First-principles data

Formula  Space group  System  Method  Remark  Result
trigonal YSnSbO₆  P312  -  r2SCAN  -  net magnetic moment 0.00 μB per atom
tetragonal Th₃Ge₂  P4/mbm  -  r2SCAN  -  calculated band gap 0.00 eV
monoclinic aluminium niobate  C2/m  -  PET-OMat, on slabs that it relaxed and DFT didn't  -  mean surface energy of the equilibrium shape, from slabs that a learned potential alone relaxed 0.75 J/m²; share of the equilibrium shape on its main form of face, from slabs that a learned potential alone relaxed 31 %; flatness of the equilibrium shape, from slabs that a learned potential alone relaxed 1.13; elongation of the equilibrium shape, from slabs that a learned potential alone relaxed 1; sphericity of the equilibrium shape, from slabs that a learned potential alone relaxed 0.87
scheelite lithium yttrium fluoride  -  gap: HSE06, wavelength: 589, thickness: 500  r2SCAN  -  calculated Kane energy of the transition across the least direct gap 6.15 eV
HfSiS  P4/nmm  face: (0 0 1)  r2SCAN  -  mean surface energy of the equilibrium shape 0.76 J/m²; share of the equilibrium shape on its main form of face 63 %; flatness of the equilibrium shape 3.67; elongation of the equilibrium shape 1; sphericity of the equilibrium shape 0.71; formation energy of a 5 nm particle -1.128 eV per atom
monoclinic ZrTiN₂Br₂  P2/c  -  HSE06  -  calculated band gap 2.18 eV
monoclinic Na₂PbZnO₄  P2/m  -  r²SCAN+rVV10  -  density 6.66 g/cm³; cohesive energy 3.84 eV/atom
monoclinic YTiO₂N (010)  Cc  -  r2SCAN  -  ionization potential 5.21 eV
trigonal CsAuF₆ (cesium hexafluoroaurate)  P3m1  -  r2SCAN  -  electronic permittivity by r2SCAN 2.12
NbS  P4/nmm  -  r2SCAN  -  net magnetic moment 0.00 μB per atom
orthorhombic CaNdNi₂  Pmma  -  r2SCAN  4f moments left out  net magnetic moment 0.00 μB per atom
Tl knocked out of GaSb at +1% strain  -  -  PBEsol with the dimer method  -  barrier against return 0.525 eV
rhombohedral La₂ON (101̄4)  R3̄m  -  r2SCAN  -  surface energy 0.85 J/m²
tetragonal TiNbPt₈  P4̄m2  -  r2SCAN  -  density 18.40 g/cm³; energy above competing phases 5 meV/atom; cohesive energy 6.34 eV/atom; states at Fermi level 0.68 per eV per atom
0.65-µm-thick Al₃InP₄ layer doped at 1 × 10¹⁵ cm⁻³  -  -  VASP (PBE)  an upper limit  log10 of the tunnelling current at breakdown -20 A/cm²
fluorite CdF2  Fm-3m  -  r2SCAN  -  net magnetic moment 0.00 μB per atom
Si: the Si(001) surface with 4 Ge added, structure 270fe0  -  -  Ours   (PBEsol)  -  energy from the start -0.36 eV
layer of Al₄PAs₃ on +0%-strained SiGe₃, starting with the cation plane  -  -  PBEsol  -  size of the barrier's strain 0.160 %
rhombohedral CsNi₂S₄ (0001)  R3̄m  another cut  PBE  -  surface energy 0.45 J/m²
tetragonal Cu₂BeTe₂  P4̄m2  -  r2SCAN  -  density 6.37 g/cm³; energy above competing phases 186 meV/atom; cohesive energy 3.27 eV/atom
⅔ H + ⅓ CF3 on diamond (111) at −2.5% strain  -  -  Ours   (LDA)  -  grafting energy 0.502 eV per site; ionisation potential 4.91 eV; electron affinity 0.771 eV
rhombohedral HfNF  R3̄m  -  r²SCAN+D4  -  volume 13.0 Å³ per atom
tetragonal LiLuTe₂  I4₁/amd  -  r²SCAN+rVV10  -  density 6.58 g/cm³; energy above competing phases 38 meV/atom; cohesive energy 4.21 eV/atom
tetragonal Ti₂IrCuSn₂ (111)  I4̄2d  -  r2SCAN  may be polar  surface energy 1.84 J/m²